Computed values

The etch step (*O)2SiF2 + HF(g) + H2O(g) → (*O)SiF3 + *OH + H2O(g) (HF breaking the Si-O back bond, with H2O as the proton's relay; once the site has reacted with 1 HF) on a-SiO$_2$ with a free-OH surface coverage of 1.4 groups/nm² (at the Si that starts bonded to F at 1.58, F at 1.58, O at 1.59 and O at 1.60 Å, whose 1.60 Å bond breaks, 1.45 nm² cell) was studied in r²SCAN+rVV10 (remark: this method missed its lab check on barriers; a better way to the gas may need less; a higher saddle may lie on the way; one patch of a glass that a learned potential made; one site of one small amorphous model; the saddle covers only a later part of the step; the saddle may be that of another motion; the surface is metastable, as it has a lower form), where its overall barrier (largest rise from any state to a later one, desorption included) equals 1.21 eV.

Within transition-state theory with Eckart tunneling on ωB97M-V//ωB97X-D3(BJ), the reaction of SnCl$_4$ with HBr to form SnBrCl$_3$ and HCl in the gas phase (remark: this method missed its lab check on rates) is found to have a log10 of the rate constant in cm³ molecule⁻¹ s⁻¹ (100 °C, high-pressure limit) of -23.5, a log10 of the rate constant in cm³ molecule⁻¹ s⁻¹ (200 °C, high-pressure limit) of -21.2, a log10 of the rate constant in cm³ molecule⁻¹ s⁻¹ (300 °C, high-pressure limit) of -19.7 and a log10 of the rate constant in cm³ molecule⁻¹ s⁻¹ (400 °C, high-pressure limit) of -18.6.

Al(N(CH3)2)2Cl adsorbed on Al/Cu-terminated θ-CuAl2(101) was studied in rev-vdW-DF2, where its zero-point energy change on adsorption equals 0.05 eV, its net Bader charge on the adsorbate equals -0.39 e, its work function change on adsorption (one adsorbate per 1.41 nm²) equals -0.40 eV and its highest harmonic wavenumber of the adsorbate equals 3028 cm-1.

The ligand transfer F* + GaCl3 → Cl* + GaFCl2, which hands Cl to a top Zr atom (originally bonded to 6 F) on β-ZrF$_4$ (100) facet (1.54 nm² cell) was studied in r²SCAN+rVV10, where its zero-point correction to the activation barrier (from the adsorbed state) equals 0.00 eV, its zero-point correction to the transition-state energy (relative to the separated reactants) equals 0.03 eV, its zero-point correction to the adsorption energy before reaction equals 0.03 eV and its zero-point correction to the reaction energy (from the separated reactants to the separated products) equals 0.00 eV.